Computed values

vdW-DF2 predicts that SrSnF6 (R-3m) has a mean atomic volume of 15 Å³ per atom.
r2SCAN gives monoclinic RuAg₂CuO₄ (No. 10) a mean density of states in a window of roughly ±0.2 eV centred on EF of 0.355 states/eV per atom, a spin polarisation in the vicinity of the Fermi level of -5.80 % and a highest spin moment of any atom of 1.380 Bohr magnetons.
rVV10 gives orthorhombic C₂H₆Cl₅SeTa (No. 36) (at a pressure of 2 GPa) (remark: doubtful) a conduction-band effective mass of 3.41 m_e.
PET-OMat-S (machine-learned potential) gives rhombohedral Hg₄Zn₃Se₂Te₅ (No. 160) a ΔHf of -0.3 eV atom⁻¹.
evGW0@PBEsol gives monoclinic ordered Sn₁.₅SiGe₀.₅N₄ (No. 8) (at a pressure of 5 GPa) a calculated band gap of 2.3 eV.
SevenNet-0 (machine-learned potential) gives tetragonal Hg₂GePbP₄ (No. 82) a ΔHf of 0.1 eV atom⁻¹.
HSE06 gives rhombohedral MoAl₅ (No. 155) (remark: without LO-TO splitting) a highest Γ-point phonon frequency of 411 cm-1.
HSE06+D3(BJ) gives C5H5Cl3Ti (P21/m) a calculated smallest direct gap of 3.828 eV.
HSE06 predicts that trigonal SrMg₅P₄ (No. 164) ([11-20]–[0001] shear strain: +1.5%) has a calculated smallest direct gap of 2.650 eV, an E_strained − E_unstrained of 0.550 meV per atom and a shearing stress of 0.553 GPa.
r2SCAN+D3(BJ) predicts that triclinic SeS (No. 1) (+1% (001) biaxial strain) (remark: doubtful: it relaxed to a cell whose proportions differ from the given one's by over 8%) has a calculated band gap of 1.7 eV.
LDA predicts that cubic MnSi (No. 221) has a mean density of states in a window of roughly ±0.2 eV centred on EF of 0.907 states/eV per atom, an avg. Fermi velocity vF of 4.265 10⁵ m/s, a G_VRH of 119.9 GPa, a Young's modulus E in the Hill approximation of 310.5 GPa, a single-crystal elastic constant C11 of 375.9 GPa and a single-crystal elastic constant C12 of 189.9 GPa.
r2SCAN predicts that orthorhombic TiAlO₃ (No. 62) (-3% [010] uniaxial strain) has a mean atomic volume of 9 Å³ per atom.
PBEsol predicts that UCdO4 (R-3m) has a directional harmonic mean hole mass ⟨1/mh*⟩⁻¹ of 1.305 m_e.
SevenNet-l3i5+D3(BJ) (machine-learned potential) gives AuSb3O6 (P2/m) (on the lattice of AuBi3O6) an incompressibility of 59 GPa.
optB88-vdW predicts that rhombohedral HgCl₂ (No. 166) has a G_VRH of 9.37 GPa, a Young's modulus E in the Hill approximation of 24.94 GPa, a single-crystal elastic constant C11 of 49.57 GPa, a single-crystal elastic constant C12 of 24.44 GPa and a single-crystal elastic constant C13 of 15.07 GPa.
OFR2 predicts that full-Heusler MnCo₂Sb has a mean density of states in a window of roughly ±0.2 eV centred on EF of 0.210 states/eV per atom, an avg. Fermi velocity vF of 7.602 10⁵ m/s, a spin polarisation in the vicinity of the Fermi level of 99.40 % and a highest spin moment of any atom of 3.519 Bohr magnetons.